DFT results

alpha-aluminum trifluoride, Se on the F site; r2SCAN; Se–F nearest-neighbour bond length for charge +5 1.69 angstrom; magnitude of the Se displacement from its lattice site for defect charge +5 0.97 angstrom; Se–F nearest-neighbour bond length for charge +4 1.75 angstrom; magnitude of the Se displacement from its lattice site for defect charge +4 1.50 angstrom; Se–F nearest-neighbour bond length for charge +3 1.81 angstrom; magnitude of the Se displacement from its lattice site for defect charge +3 1.50 angstrom